silicon (Si) [Fd3̄m, No. 227], Co interstitial at the perfect screw (0°) dislocation, Burgers vector 1/2⟨110⟩, line along ⟨110⟩, core structure: glide set, reconstructed with a double period, one defect per 15.4 Å of line | DFT-r2SCAN (remark: this method missed its lab check; for the charge and state that HSE06 prefers; the clean core has a lower form, which was corrected for) | segregation energy to the dislocation for charge state +1, sign chosen so that positive means attraction 0.10 eV | segregation energy to the dislocation for charge state 0, sign chosen so that positive means attraction 0.62 eV | segregation energy to the dislocation for charge state -1, sign chosen so that positive means attraction 1.06 eV
SiC [F-43m], Ge on Si's site at the C core of the Lomer edge dislocation, Burgers vector 1/2⟨110⟩, line along ⟨110⟩, glide plane (001), core structure: 5/7 ring, one defect per 12.3 Å of line | HSE06 on r2SCAN geometries (remark: the same calculation in r2SCAN missed its lab check in Si; the crystal between the cell's cores is strongly sheared) | segregation energy to the dislocation for charge state 0, sign chosen so that positive means attraction 0.60 eV